zircon-type ZrSiO4, pair made of an Al-on-Si substitution and a P-on-Si substitution, charge +1, spin 1/2, about Cs symmetry, nucleus: Al with 4 O at 1.71 to 1.81 Å, part of the defect, 1.81 Å from the atom with the most spin by HSE06 (remark: the sign means little, as η is near 1) -> quadrupole coupling eQVzz/h of ²⁷Al -12.9 MHz, field-gradient asymmetry η 1
amorphous In-Ga-Zn-O (In:Ga:Zn = 3:2:1), O atom (bonded to 4 In; 3.41 Å from the defect) at an O vacancy (charge +2; the missing O was bonded to 4 In; nearest metals In at 2.2 Å, In at 2.4 Å, In at 2.5 Å, In at 2.5 Å and In at 3.0 Å) by r2SCAN (remark: not checked against measurements; a learned potential made the glass; without the cell's charged background, about 0.2 eV higher per unit of positive charge; with the core hole its sign may differ) -> initial-state O 1s binding-energy shift (relative to its element's mean in the defect-free film) 0.61 eV, initial-state O 1s binding-energy shift (relative to the same atom without the defect) 0.30 eV
amorphous HfO2 on an amorphous InGa3Zn2O8 substrate, In atom (bonded to 3 O at 2.08 to 2.15 Å and 1 N at 2.17 Å; bonded to the added N; 6.0 Å into the amorphous InGa3Zn2O8 from the other interface) at N on O's site with added H (charge 0; 4.9 Å into the amorphous InGa3Zn2O8 from the interface) in a stack by HSE06 ΔSCF (remark: atoms' shifts narrowly missed their lab check; one small model of the interface; includes a wider rearrangement of the stack) -> core-level In 3d binding-energy shift (relative to the mean line inside the amorphous InGa3Zn2O8 without the defect) 0.04 eV
amorphous TiSi2O6, reaction Si-O + H2O → Si-OH + H-O of one molecule with one Si-O bond, mean over 3 typical bonds by rev-vdW-DF2 on r²SCAN+rVV10 geometries (remark: barely checked against measurements; a learned potential made the glass; probably about 0.2 eV too low, to judge by coupled cluster on molecules; the search is unsure in glasses with a metal; at some sites the attacked bond doesn't fully break; at some sites a higher saddle may lie on the way) -> transition-state energy (relative to the free gas and the empty glass) 1.08 eV
Na at the coincidence interface of Cu(111) with β-Si3N4(0001), one solute atom per 0.50 nm², matched at 9:1 surface cells, rotated by 0°, Si3N4 strained by -0.3% and -0.3% by r2SCAN (remark: not checked against measurements; an idealized interface, with no sites tried inside the Si3N4; may not be fully relaxed; the conductor would break within itself first; the fracture surfaces are metastable; includes a transfer of charge that parted faces wouldn't have) -> free-surface segregation energy from a substitutional site in bulk Cu (negative if bound) (solute on the Si3N4 fracture surface) -3.61 eV
Os2Al3 (space group I4/mmm), free-standing 0.22 nm thick (110) film, 1 atomic layer, 300 K, current along [1-10] by RPBE on rescaled r²SCAN geometries (remark: not checked against measurements) -> ballistic conductance per width (Fermi level shifted by -0.2 eV) 3.31 G₀/nm, ballistic conductance per width (Fermi level shifted by -0.1 eV) 3.36 G₀/nm, ballistic conductance per width (Fermi level shifted by +0.1 eV) 3.17 G₀/nm, ballistic conductance per width (Fermi level shifted by +0.2 eV) 2.85 G₀/nm
bare Pt(111), reaction MoOCl4 → MoOCl3* + Cl* (dissociative adsorption), 1.07 nm² cell by rev-vdW-DF2//r²SCAN+rVV10 (remark: r2SCAN+rVV10 missed its lab check on barriers; a barrierless path may exist; a higher saddle may lie on the way; its electronic state is in doubt; the path was followed in a higher electronic state; the saddle covers only a later part of the step) -> activation barrier (from the start of the path) 0.07 eV, transition-state energy (relative to the separated reactants) -1.97 eV, overall barrier (largest rise from any state to a later one) 0.07 eV
alpha-aluminium oxide (space group R-3c), pair made of a La-on-Al substitution and a Zr-on-Al substitution, charge -1, spin 1, about C1 symmetry, nucleus: O with 2 Al at 1.73 to 1.82 Å, 1 Zr at 2.09 Å and 1 La at 2.40 Å, 2.09 Å from the atom with the most spin by DD-PBE0 on HSE06 geometries -> isotropic ¹⁷O hyperfine coupling a 3.34 MHz, axial ¹⁷O hyperfine coupling b (A∥ = a + 2b) 1.46 MHz, quadrupole coupling eQVzz/h of ¹⁷O -2.07 MHz, net spin on the atom (in its Voronoi cell) 0.095 electrons
amorphous In-Ga oxide (In:Ga = 1:5), O atom (neighbours Ga at 1.88 Å (which has 5 O), Ga at 1.88 Å (5 O), Ga at 1.97 Å (5 O)), defect-free, quenched sample 4 by LAK ΔSCF on r²SCAN geometries (remark: not checked against measurements; a learned potential made the glass) -> core-level O 1s binding-energy shift (relative to its element's mean in the defect-free film) -0.22 eV
SiH3CH3(a) → SiH2CH3(a) + H(a) on Si-terminated CoSi2(111) predosed to a coverage of 5.4 Co atoms/nm², lateral cell area: 1.12 nm² by r²SCAN+rVV10//rev-vdW-DF2 (remark: the same calculation in rev-vdW-DF2 missed its lab check on clean surfaces' barriers; the saddle has no imaginary mode on a rigid slab; may include the slab's own magnetism; it binds differently on the clean surface; the top lies below the separated reactants or products) -> energy of the transition state less that on the clean surface, both relative to the gas -1.73 eV
Pt2Si (diplatinum silicide) (space group I4/mmm), freestanding 0.4 nm thick membrane with (001) surface orientation, made, 3 atomic layers, Si-terminated on both sides, T = 300 K, transport along [010] by PBEsol on rescaled r²SCAN geometries (remark: not checked against measurements) -> ballistic conductance per width (Fermi level shifted by -0.2 eV) 1.65 G₀/nm, ballistic conductance per width (Fermi level shifted by -0.1 eV) 1.54 G₀/nm, ballistic conductance per width (Fermi level shifted by +0.1 eV) 1.66 G₀/nm, ballistic conductance per width (Fermi level shifted by +0.2 eV) 1.71 G₀/nm
amorphous In-Ga-Zn-O (In:Ga:Zn = 2:3:1), In atom (bonded to 5 O and 1 H; to 5 O without the defect; 2.01 Å from the defect) at an O vacancy holding one H (charge -1; as H on metal; the missing O was bonded to 1 In and 2 Ga; nearest metals In at 1.8 Å, Ga at 1.8 Å, Ga at 2.4 Å, Zn at 2.8 Å and In at 2.9 Å) by r2SCAN (remark: such values missed their lab check, which had only other elements; a learned potential made the glass; metals trap two of the electrons, and in HSE06 such forms are almost never as stable as charge +1) -> quadrupole coupling C_Q of ¹¹⁵In 112 MHz, field-gradient asymmetry η 0.51
am-In2O3, In atom (bonded to 5 O; to 6 O without the defect; 3.66 Å from the defect) at interstitial H (charge -1; as a hydroxyl; nearest metals In at 2.5 Å, In at 2.6 Å, In at 2.8 Å, In at 2.9 Å and In at 3.3 Å) by r2SCAN (remark: such values missed their lab check, which had only other elements; a learned potential made the glass; it may ionize in a larger cell; metals trap two of the electrons, and in HSE06 such forms are almost never as stable as charge +1; the sign means little, as η is near 1) -> quadrupole coupling C_Q of ¹¹⁵In 201 MHz, field-gradient asymmetry η 0.96
diamond cubic Si (space group Fd-3m), B on Si's site next to N on Si's site, net spin 0 μB at charge 0 and 1 μB at charge -1 by HSE06 (remark: such values missed their lab check) -> emission width at 0 K (hole capture at charge -1) 0.13 eV
tetragonal SrTiO3 (space group I4/mcm), vanadium (V, which isn't a vacancy) on Ti's site, net spin 0 μB at charge +1 and 1 μB at charge 0 by DD-r²SCAN (remark: depends on the cell's size; may include a distortion of the host itself; such values missed their lab check) -> emission width at 0 K (hole capture at charge 0) 0.52 eV
AbbA BccB → AbbA CaaC sliding of GaSe-type Ga2SSe (Se-Ga-Ga-S from the bottom) on GaSe-type Ga2SSe (S-Ga-Ga-Se from the bottom), sites labeled bottom to top, uppercase for anions and lowercase for cations by optB86b-vdW (remark: not checked against measurements; sensitive to the choice of valence shells) -> energy of a shear domain wall (Frenkel-Kontorova model) 0.652 eV/nm, energy of a tensile domain wall (Frenkel-Kontorova model) 1.051 eV/nm, width of a tensile domain wall (Frenkel-Kontorova model) 7.11 nm
wurtzite zinc(II) oxide, pair made of an Ag-on-Zn substitution and a F-on-O substitution, global-minimum configuration found for each charge state by DD-r²SCAN (remark: not checked against measurements) -> transition level above valence band (+1/0) 1.12 eV, pressure coefficient of the transition level's height above the valence band (+1/0) -1 meV/GPa, pressure coefficient of the transition level's depth below the conduction band (+1/0) 17 meV/GPa
Ge(100)-(2×1) with coadsorbed OH and H (one pair per dimer, all OH along one edge of the dimer row), band of the Hf-N stretch of N bonded to two C and Hf (mixed with the rock of CH3 bonded to N; symmetric N-C stretch of CH3 bonded to N; 2 modes per cell) at the reacting site after the step O-H* + Hf(NMe2)4 → O-Hf(NMe2)3* + HNMe2, A_cell = 1.3 nm² by r²SCAN+rVV10 (remark: the product may have lower forms) -> harmonic wavenumber (intensity-weighted mean) 514 cm-1, harmonic wavenumber with D in place of H 454 cm-1
short-circuited Pd/PbZr0.5Ti0.5O3/Pd heterostructure (tetragonal P4mm film, all layers (001)-oriented), 16 cation planes thick, ending in (Zr,Ti)O2 below and PbO above, ordered alloy, fcc Pd strained to fit the film, single domain, polarized toward the top interface by LDA on r²SCAN+rVV10 geometries (remark: not checked against measurements; sensitive to the k-mesh; sensitive to spin) -> out-of-plane electric field in the film (negative if it opposes the polarization) 0.8 MV/cm
dissociative attachment process e + WF2Cl4 → Cl + WF2Cl3⁻ in the gas phase by CCSD(T)//ωB97X-D3(BJ) (remark: not checked against measurements; a large triples correction) -> thermochemical threshold energy at 0 K -0.78 eV
zinc-blende InP (space group F-43m), Sn on In's site next to a vacancy of P, in its lowest form at each charge by HSE06 (remark: it may have changed its form) -> change in formation energy at -2% biaxial strain in the (001) plane in the most favourable orientation (charge 0) -386 meV
hydroxylated α-cristobalite SiO2(101) (single silanols, 4.9 OH/nm²), band of the Si-O stretch of O bonded to Hf and Si (mixed with the C-C stretch of CH3 bonded to C; one mode per cell) at the reacting site after the step O-H* + Hf(NEt2)4 → O-Hf(NEt2)3* + HNEt2, A_cell = 1.6 nm² by r²SCAN+rVV10 (remark: not checked against measurements; the product may have lower forms) -> infrared intensity (per cell, field normal to the surface) 67 km/mol
gaseous NiCl2(NCMe), name: (acetonitrile)dichloronickel by CCSD(T)//ωB97X-D3(BJ) (remark: not checked against measurements; the ion may have a lower form) -> adiabatic electron affinity (the anion is in loosely held pieces) 2.56 eV
a 2-atom Pt cluster on bare rutile TiO2(110), lowest form found, unreacted with the surface by PBEsol (remark: the same calculation in r2SCAN+rVV10 missed its lab check; depends on the slab's thickness) -> binding energy per atom against isolated adatoms (positive if bound) 0.84 eV, energy to detach one atom as an isolated adatom 1.69 eV, energy per atom relative to the bulk metal 2.86 eV